Simulation summary

crystal  symmetry  case  theory  remark  result
low quartz (SiO2)  -  interstitial H atom (H_{i})  r2SCAN  -  d_min(H–O), q = +1 1.05 Å; d_min(H–Si), q = -1 1.52 Å
one Pd adatom on freestanding perfect h-BN monolayer with the in-plane lattice expanded by 4% biaxially  -  -  RPBE on r2SCAN+rVV10 geometries  not checked against measurements  energy barrier for passing through the monolayer from the landing site 6.28 eV
one Cs atom adsorbed on free-standing monolayer graphene with a pentagon-heptagon grain boundary of tilt angle 21.8°  -  at the transition state for passing through  r2SCAN+rVV10  the spin state depends on the k-mesh  Hirshfeld spin population of Cs, N↑ − N↓ 0.28 μB; total spin moment of the cell 2.06 μB
wurtzite Al0.75Sc0.25N with Ca on 4.17% of the cation sites and Hf on 4.17% of the cation sites  -  stress-free, one quasi-random Al32Sc12Hf2Ca2N48 cell  r2SCAN+rVV10  -  Q_Bader(Al), mean 2.49 e; Q_Bader(Hf), mean 2.32 e; Q_Bader(Sc), mean 1.88 e; Q_Bader(Ca), mean 1.43 e; Q_Bader(N), mean -2.29 e
m-HfO2  -  Mg-vacancy pair (Mg_{Hf}–Vac_{O}), charge +1, spin 1/2, on the O site with 3 Hf at a mean 2.08 Å, about C1 symmetry, nucleus: Hf with 7 O at 2.02 to 2.24 Å, 2.18 Å from the atom with the most spin  DD-PBE0 on HSE06 geometries  this charge is never the stable one; the isotropic part lacks core polarization  isotropic hyperfine coupling constant of ¹⁷⁷Hf -15.9 MHz; ¹⁷⁷Hf dipolar HFC A_dip (A∥ = A_iso + 2A_dip) -0.60 MHz
Mo(NH)F* dissociation to Mo(NH)* and F* on the Mo/N termination of β-Mo2N(001)  -  -  harmonic transition-state theory on rev-vdW-DF2  this method missed its lab check on barriers; the program warned about an electronic state  log10 of the reverse rate constant in s⁻¹ at 300 °C, per site at unit coverages 10.1
bare α-Al2O3(0001)  -  ordered monolayer of the thiol C6H6S (R-SH → RS* + H*, R = phenyl, H* on a surface anion)  rev-vdW-DF2  not checked against measurements; a small difference, which magnifies errors  grafting energy per additional molecule between grafting densities of 2.56 and 3.41 nm⁻² (negative = favourable) -1.1 eV; grafting energy per additional molecule between grafting densities of 3.41 and 5.11 nm⁻² (negative = favourable) -0.7 eV
low-density non-crystalline InGaZnO4 (mass density 5.53 g/cm³)  -  In atom (neighbours O at 2.01, 2.02, 2.10 and 2.24 Å; nearest metal Zn at 3.09 Å; 2.17 Å from the defect) at an O vacancy (charge +2; the missing O was bonded to 2 In and 1 Ga; nearest metals In at 2.2 Å, Ga at 2.3 Å, In at 2.4 Å, In at 3.3 Å and Ga at 3.6 Å)  r2SCAN  not checked against measurements; a learned potential made the glass; without the cell's charged background, about 0.2 eV higher per unit of positive charge; with the core hole its sign may differ  In 1s binding energy shift without final-state effects, relative to the In average in the defect-free film 0.90 eV; initial-state indium 1s core-electron binding energy minus that of the same atom without the defect 0.76 eV
rutile SnO2  P42/mnm  Zn on Sn's site next to interstitial H, charge -1  r2SCAN  -  Bader charge of one O atom 1.4 Å from the defect center -1.31 e; Bader charge of one O atom 1.7 Å from the defect center -1.28 e; Bader charge of one O atom 2.2 Å from the defect center -1.28 e; Bader charge of one O atom 2.4 Å from the defect center -1.28 e; Bader charge of one O atom 2.7 Å from the defect center -1.27 e; Bader charge of one Sn atom 2.7 Å from the defect center 2.58 e
beta-Si3N4  P63/m  Ti on Si's site, charge -1, spin 1/2, about Cs symmetry, nucleus: Ti with 4 N at 1.93 to 1.99 Å, part of the defect and with the most spin  HSE06  transition-metal guests' couplings missed their lab check; much of the isotropic part may be the PAW potential's error; the orbital term is left out, and may be large  isotropic hyperfine parameter a for ⁴⁷Ti 34.6 MHz
diamond cubic Si  Fd-3m  Mg substitutional (Mg_{Si}), in its lowest form at each charge  HSE06  -  formation enthalpy change ΔHf of the defect (q = -2, EF = E_VBM) at -1.5% hydrostatic volumetric strain 98 meV; formation enthalpy change ΔHf of the defect (q = -2, EF = E_VBM) at +1.5% hydrostatic volumetric strain -100 meV; E_f(ε) − E_f(0) for charge state q = -2 with EF at the VBM, biaxial strain ε = -2% in the (001) plane, most favorable orientation -48 meV; E_f(ε) − E_f(0) for charge state q = -2 with EF at the VBM, biaxial strain ε = +2% in the (001) plane, most favorable orientation -523 meV; strain-induced shift in formation energy for the lowest-energy defect orientation, uniaxial stress along [110], -1% strain, q = -2, EF = E_VBM -112 meV; strain-induced shift in formation energy for the lowest-energy defect orientation, uniaxial stress along [110], +1% strain, q = -2, EF = E_VBM -121 meV
bare (111)-oriented iridium surface  -  F atom (bonded to Ir of the surface; one of 2 alike) of the adsorbed product of the step WF5* → WF4* + F* (earlier: WF6 dissociates at its bond to F), coverage 0.98 per nm²  PBEsol ΔSCF on r2SCAN+rVV10 geometries  not checked against measurements; the product may have lower forms  ΔEB(F 1s) relative to W-bonded F in WF6 gas with the surface's pre-adsorption work function added -5.79 eV
Chevrel-phase NaMo6Se8  -  r2SCAN structure  r2SCAN + Boltzmann transport with a constant mean free path  this method missed its lab check  ordinary RH at 295 K (H ∥ a, low-field limit, negative if electron-like) 12.4 ×10⁻¹⁰ m³/C; ordinary Hall resistivity per unit field ρH/B at 295 K for weak B along c (negative for electron-like conduction) 4.91 ×10⁻¹⁰ m³/C; 295 K ordinary Hall coeff. (low field, avg. over directions, − for electrons, + for holes) 9.89 ×10⁻¹⁰ m³/C
aqueous [WO3(OH)]⁻ ion  -  tetrahedral, singlet  ωB97M-V/SMD//B3LYP-D4 with 12 explicit outer waters  -  average net IAO charge on all outer waters combined -0.23 e
Al1 Au1 Ca1  Pnma  r2SCAN structure, axes b < a < c  PBEsol  -  G/A (ballistic) across (111) 0.399 ×10¹⁵ S/m²
Mo (110), bare  -  tetrakis(dimethylamido)molybdenum adsorbed on a full inhibitor layer of (dimethylamino)trimethylsilane (bound by SiMe3(NMe2) → SiC5H14N* + ½ H2; 2.0 per nm²), less one molecule per cell,, 1.54 nm² cell, gas at 10 Pa  transition-state theory on r2SCAN+rVV10  not checked against measurements; with estimated vibrations  log10 of the fractional coverage of physisorbed or chemisorbed intact molecules in equilibrium with the gas at 250 °C, not counting reactions 0.0
wurtzite AlN with Mg on 12.5% of the cation sites and Zr on 12.5% of the cation sites, with the dopants filling adjacent basal planes in turn  -  stress-free, Al36Mg6Zr6N48 cell, single domain  LDA  not checked against measurements  piezoelectric tensor element e33 1.46 C/m²; piezoelectric tensor element e31 -0.53 C/m²; piezoelectric tensor element e15 -0.50 C/m²; e31,f piezoelectric coefficient of a substrate-clamped film -1.09 C/m²
non-crystalline Hf2Si2O5N2  -  reaction Si-N + HF → Si-F + H-N of one molecule with one Si-N bond, at one 1.7 Å bond picked as typical, with the attacked Si bonded to 2 O and 2 N, and the leaving N to 3 Si at angles of 122° and 123° to the bond, in the product  r2SCAN+rVV10  a learned potential made the glass; the attacked bond doesn't fully break  Si–N distance (attacked atom to leaving atom) 1.84 Å; interatomic distance from the attacked Si center to the F of the reacting molecule 1.69 Å; separation between the incoming molecule's F and the transferred H 3.40 Å; distance between the leaving-group nitrogen and the transferring hydrogen 1.03 Å
(001) silicon with a SiO2 overlayer  -  Si dangling bond (backed by three Si, a model of the Pb1 centre) near the interface, 0.6 Å into the Si from interface 2, total charge 0, reaction: Si-H + HF → Si-F + H2  r2SCAN+rVV10 + transition-state theory with a kT/h prefactor  one path at one site in one model; the products have a lower arrangement; not checked against measurements  log10 kr (s⁻¹, ZPE-corrected, T = 125 °C) -11.8; log10 kr (s⁻¹, ZPE-corrected, T = 400 °C) -1.5
WC  P-6m2  WC-type structure, in shear on (10-10) along [-12-10], other stresses relaxed  r2SCAN  -  min. phonon freq. (24.5% shear strain, small-supercell q-points, excl. Γ acoustic modes, imaginary if < 0) 3.63 THz
4H-SiC  -  S incorporated on the C sublattice (S_{C}), in its lowest form at each charge  r2SCAN  not checked against measurements  trace of the relaxation volume tensor for q = +1, EF at the VBM 10.4 Å3; relaxation volume at charge +1, Fermi level at the bottom of the conduction band 10.7 Å3; gradient of formation energy against tensile biaxial strain, (001) plane, charge +1, p-type limit (EF at VBM) -313 meV/%; lowest slope of formation energy vs. tensile strain among defect orientations, uniaxial stress along [100], charge +1, Fermi level at the valence band maximum -130 meV/%; formation energy change per unit tensile strain under [100] uniaxial stress, highest value over orientations, q = +1, EF at the valence band maximum -116 meV/%
Au  Fm-3m  freestanding 0.41-nm-thick (100)-oriented thin film, 2 atomic layers, 300 K, current along [011]  r2SCAN  not checked against measurements  ballistic Landauer conductance per unit width at μ − EF = -0.2 eV 5.07 G₀/nm; ballistic Landauer conductance per unit width at μ − EF = -0.1 eV 5.18 G₀/nm; ballistic Landauer conductance per unit width at μ − EF = +0.1 eV 5.37 G₀/nm; ballistic Landauer conductance per unit width at μ − EF = +0.2 eV 5.47 G₀/nm
the gas-phase reaction CH3CH2OH + Si(O)(OSiH3)3 → CH3CHOH + Si(OH)(OSiH3)3  -  second reactant: a molecular model of a non-bridging oxygen, which is an Si-O radical; surface modeled: silica  PBE0-D3(BJ)//ωB97X-D3(BJ)  not checked against measurements  ΔH_rxn at 298 K -117.5 kJ/mol
Cu adatom on a freestanding 2H-MoTe2 monolayer  -  -  dielectric-dependent range-separated hybrid r2SCAN  the defect holds the carrier little better than the perfect sheet does; the same atoms are lower as another defect; such values missed their lab check  (−/0) level relative to the valence band maximum 1.72 eV; (−/0) level's depth below the conduction band minimum 0.18 eV; charge-state transition energy E(0/-1) on the absolute vacuum scale -3.68 eV